First-principles data

* unimolecular decomposition RuOBr⁻ → O + RuBr⁻ in vacuum: ωB97M-V//ωB97X-D3(BJ) (remark: not checked against measurements) energy of dissociation at 0 K 5.62 eV
* C2H4 elimination from gaseous CoCl2(C2H4)⁺ yielding CoCl2⁺: ωB97M-V//ωB97X-D3(BJ) (remark: not checked against measurements; a ground state's spin is unsure) energy of dissociation at 0 K 1.79 eV
* the gas-phase dissociation InBr3(PMe3)⁻ → InBr2(PMe3) + Br⁻: ωB97M-V//ωB97X-D3(BJ) (remark: not checked against measurements) energy of dissociation at 0 K 1.71 eV
* gas-phase dissociation InMe2(iPr)⁺ → InMe(iPr)⁺ + CH3: ωB97M-V//ωB97X-D3(BJ) (remark: not checked against measurements) energy of dissociation at 0 K 1.15 eV
* the gas-phase dissociation Ni(CO)(N2)⁺ → Ni(N2) + CO⁺: ωB97M-V//ωB97X-D3(BJ) (remark: not checked against measurements; unsure, as CCSD(T) disagrees; the double hybrid and the other functionals disagree) energy of dissociation at 0 K 9.27 eV
* the gas-phase dissociation BH3(SMe2)⁺ → BH2(SMe2) + H⁺: ωB97M-V//ωB97X-D3(BJ) (remark: not checked against measurements) energy of dissociation at 0 K 8.40 eV
* the gas-phase dissociation Ge(allyl)Me3⁺ → Ge(allyl)Me2 + CH3⁺: ωB97M-V//ωB97X-D3(BJ) (remark: not checked against measurements) energy of dissociation at 0 K 5.20 eV
* reaction RhH2F⁺(g, rearranged) → RhH2(g) + F⁺(g): ωB97M-V//ωB97X-D3(BJ) (remark: not checked against measurements; a ground state's spin is unsure) energy of dissociation at 0 K 11.77 eV
* gas-phase dissociation MoCl4(OEt)⁻ → MoCl3(OEt) + Cl⁻: ωB97M-V//ωB97X-D3(BJ) (remark: not checked against measurements) energy of dissociation at 0 K 2.46 eV
* gas-phase dissociation Ru(allyl)Br(CO)3⁺ → Ru(allyl)(CO)3 + Br⁺: ωB97M-V//ωB97X-D3(BJ) (remark: not checked against measurements) energy of dissociation at 0 K 6.38 eV
* gas-phase reaction SnCl4⁻ → SnCl3 + Cl⁻: ωB97M-V//ωB97X-D3(BJ) (remark: not checked against measurements) energy of dissociation at 0 K 2.40 eV
* NH2 elimination from gaseous SiF(NH2)3⁺ yielding SiF(NH2)2⁺: ωB97M-V//ωB97X-D3(BJ) (remark: not checked against measurements) energy of dissociation at 0 K 2.13 eV